Computed values

Q: What does DFT-r2SCAN give for CaCu₂Ga in R3̄m, #166?
A: The volume is 18.9 Å³/atom.

Q: What does r²SCAN+rVV10 give for K₂BaSnTe₄ in I4̄2m, #121?
A: The shear modulus is 6 GPa and the Young's modulus is 16 GPa.

Task: estimate the DFT-PBE result for Gd2ScAs2 in P4/mbm.
Answer: largest atomic moment 7.02 μB, magnetisation 0.00 T, size of the spin polarisation at Fermi level 0.0 % and lead of parallel spins over the best other order -17 meV per magnetic atom

Q: What does DFT-r2SCAN give for vacancy-ordered double perovskite rubidium hexaiodoplatinate(IV)?
A: The net magnetic moment is 0.00 μB/atom.

Task: estimate the DFT-r2SCAN result for KNbWO₆ in Ima2, #46.
Answer: formation energy -2.60 eV/atom

Task: estimate the r²SCANh result for Ba₃Hf₂GeO₉ in R3̄m, #166.
Answer: net magnetic moment 0.00 μB/atom

Task: estimate the r²SCAN+rVV10 result for Rb₂PbCl₄ in I4/mmm, #139.
Answer: density 3.37 g/cm³, energy above competing phases 82 meV/atom and cohesive energy 3.30 eV/atom

Task: estimate the r²SCAN+U, fully quasi-harmonic result for Cs₂NaMoF₆ in Fm3̄m, #225.
Answer: mean linear thermal expansion at 300 K in the full quasi-harmonic approximation by r2SCAN+U 35.3 10⁻⁶/K

Task: estimate the DFT-r2SCAN result for Tl₃O(NO₂) in Pm, #6.
Answer: net magnetic moment 0.00 μB/atom

Task: estimate the DFT-r2SCAN result for EuMgGa in Pnma.
Answer: net magnetic moment 0.00 μB/atom

Task: estimate the DFT-PBE result for MnRh₄Ga₃ in Im3̄m, #229.
Answer: largest atomic moment 3.64 μB, magnetisation 0.00 T, size of the spin polarisation at Fermi level 0.0 % and lead of parallel spins over the best other order -45.2 meV per magnetic atom

Q: What does DFT-r2SCAN give for magnesium nitride chloride (Mg₂NCl) in P3m1, #156?
A: The density is 2.86 g/cm³, the energy above competing phases is 15 meV/atom and the cohesive energy is 3.75 eV/atom.